First-principles data

Task: estimate the rev-vdW-DF2 result for Al/Ru-terminated RuAl(110) with one Ru atom 2.1 Å below the surface replaced by Zn.
Answer: height h of Zn above the top atoms of the bare surface -2.03 Å, off-site displacement of Zn 0.08 Å, d_min(Zn–Al) 2.66 Å, d_min(Zn–Ru) 2.78 Å, Bader charge of the zinc atom -0.24 e and Δr_max (host atoms) 0.22 Å

Task: estimate the rev-vdW-DF2 result for one Zn atom filling a single Si vacancy 3.4 Å beneath the Si/Ti-terminated (210) facet of TiSi (axes b < c < a).
Answer: height h of Zn above the top atoms of the bare surface -3.34 Å, off-site displacement of Zn 0.03 Å, d_min(Zn–Si) 2.38 Å, d_min(Zn–Ti) 2.57 Å, Bader charge of the zinc atom -0.93 e and Δr_max (host atoms) 0.08 Å